DFT results

Q: What does HSE06 give for Mg2CrWO6 [#1]?
A: The calculated Eg^dir is 1.37 eV.